First-principles data

With LDA, we obtain for a thin film exposing the (11-20) face of NiAuSnSb (with a thickness of about 10 Å, orientation given in the ordered crystal's own axes) a calculated VBM–CBM gap of 0.00 eV. With HISS, we obtain for the (110) surface of TaNb4Mo5 in P4/mmm (9.0 Å film) a calculated VBM–CBM gap of 0.00 eV.